DFT results

r²SCAN predicts that orthorhombic YCo$_{2}$GeN (Cmcm) has an absolute value of the nuclear quadrupole coupling constant of nitrogen of 0.232 MHz and a maximum nitrogen nuclear quadrupole resonance (NQR) frequency of 0.224 MHz.
r2SCAN+rVV10 gives orthorhombic Sr$_{3}$AsO (Cmcm) an absolute value of the nuclear quadrupole coupling constant of oxygen of 0.703 MHz and a maximum oxygen nuclear quadrupole resonance (NQR) frequency of 0.206 MHz.
r²SCAN predicts that NiPdGe2 (Pmn21) has an absolute value of the nuclear quadrupole coupling constant of palladium of 48.7 MHz and a maximum palladium nuclear quadrupole resonance (NQR) frequency of 13.6 MHz.
r²SCAN predicts that TiNbAuGa (Pmmm) has an absolute value of the nuclear quadrupole coupling constant of niobium of 36.7 MHz, a maximum niobium nuclear quadrupole resonance (NQR) frequency of 5.98 MHz, a principal EFG component V$_{zz}$ at the Ga site of -7.46 ×10²¹ V/m², an electric field gradient asymmetry η at the gallium nucleus of 0.45, an absolute value of the nuclear quadrupole coupling constant of gallium of 30.8 MHz and a maximum gallium nuclear quadrupole resonance (NQR) frequency of 15.9 MHz.
r2SCAN+rVV10 predicts that monoclinic Al(OH)$_{2}$I·2H$_{2}$O (C2/c) has an absolute value of the nuclear quadrupole coupling constant of iodine of 89.4 MHz and a maximum iodine nuclear quadrupole resonance (NQR) frequency of 25.1 MHz.
r²SCAN gives orthorhombic ZrRuB$_{4}$ (zirconium ruthenium boride) (Cmmm) an absolute value of the nuclear quadrupole coupling constant of ruthenium of 7.79 MHz and a maximum ruthenium nuclear quadrupole resonance (NQR) frequency of 2.33 MHz.
r²SCAN gives hexagonal ordered MgZrGa$_{0.5}$Al$_{0.5}$ (P-6m2) an absolute value of the nuclear quadrupole coupling constant of gallium of 12.2 MHz, a maximum gallium nuclear quadrupole resonance (NQR) frequency of 6.09 MHz, a principal EFG component V$_{zz}$ at the Al site of 1.18 ×10²¹ V/m², an electric field gradient asymmetry η at the aluminum nucleus of 0.00, an absolute value of the nuclear quadrupole coupling constant of aluminum of 4.18 MHz and a maximum aluminum nuclear quadrupole resonance (NQR) frequency of 1.25 MHz.
r²SCAN predicts that tetragonal intermetallic LaY$_{2}$Cu (P4mm) has an absolute value of the nuclear quadrupole coupling constant of copper of 6.30 MHz and a maximum copper nuclear quadrupole resonance (NQR) frequency of 3.15 MHz.
r²SCAN predicts that tetragonal intermetallic Ba$_{2}$MgAg$_{4}$Sn$_{3}$ (P-4m2) has an absolute value of the nuclear quadrupole coupling constant of magnesium of 6.07 MHz and a maximum magnesium nuclear quadrupole resonance (NQR) frequency of 1.82 MHz.
r2SCAN+U predicts that triclinic La$_{2}$CuRuO$_{6}$ (lanthanum copper ruthenium oxide) (P-1) has an absolute value of the nuclear quadrupole coupling constant of copper of 82.0 MHz, a maximum copper nuclear quadrupole resonance (NQR) frequency of 42.5 MHz, a principal EFG component V$_{zz}$ at the Ru site of 13.7 ×10²¹ V/m², an electric field gradient asymmetry η at the ruthenium nucleus of 0.17, an absolute value of the nuclear quadrupole coupling constant of ruthenium of 153 MHz and a maximum ruthenium nuclear quadrupole resonance (NQR) frequency of 45.5 MHz.
r²SCAN gives La2Ni4Sn3Ge (P-4m2) an absolute value of the nuclear quadrupole coupling constant of germanium of 40.1 MHz and a maximum germanium nuclear quadrupole resonance (NQR) frequency of 6.68 MHz.
r²SCAN predicts that monoclinic Zr$_{2}$ZnGe (zirconium zinc germanide) (P2$_{1}$/m) has an absolute value of the nuclear quadrupole coupling constant of germanium of 8.97 MHz and a maximum germanium nuclear quadrupole resonance (NQR) frequency of 1.42 MHz.
r²SCAN gives trigonal SrInGaF$_{6}$ (strontium indium gallium fluoride) (P312) an absolute value of the nuclear quadrupole coupling constant of indium of 7.74 MHz, a maximum indium nuclear quadrupole resonance (NQR) frequency of 1.29 MHz, a principal EFG component V$_{zz}$ at the Ga site of 0.79 ×10²¹ V/m², an electric field gradient asymmetry η at the gallium nucleus of 0.00, an absolute value of the nuclear quadrupole coupling constant of gallium of 3.28 MHz and a maximum gallium nuclear quadrupole resonance (NQR) frequency of 1.64 MHz.
r²SCAN gives tetragonal intermetallic Zr$_{2}$TiRu$_{3}$ (P4/mmm) an absolute value of the nuclear quadrupole coupling constant of titanium of 4.07 MHz and a maximum titanium nuclear quadrupole resonance (NQR) frequency of 0.873 MHz.
r²SCAN predicts that Ru2GaGe (P4/mmm) has an absolute value of the nuclear quadrupole coupling constant of gallium of 7.22 MHz, a maximum gallium nuclear quadrupole resonance (NQR) frequency of 3.61 MHz, a principal EFG component V$_{zz}$ at the Ge site of 1.91 ×10²¹ V/m², an electric field gradient asymmetry η at the germanium nucleus of 0.00, an absolute value of the nuclear quadrupole coupling constant of germanium of 9.06 MHz and a maximum germanium nuclear quadrupole resonance (NQR) frequency of 1.51 MHz.
r²SCAN predicts that rhombohedral Zr$_{6}$OS (R-3) has an absolute value of the nuclear quadrupole coupling constant of oxygen of 0.153 MHz, a maximum oxygen nuclear quadrupole resonance (NQR) frequency of 0.046 MHz, a principal EFG component V$_{zz}$ at the S site of -0.80 ×10²¹ V/m², an electric field gradient asymmetry η at the sulfur nucleus of 0.00, an absolute value of the nuclear quadrupole coupling constant of sulfur of 1.34 MHz and a maximum sulfur nuclear quadrupole resonance (NQR) frequency of 0.668 MHz.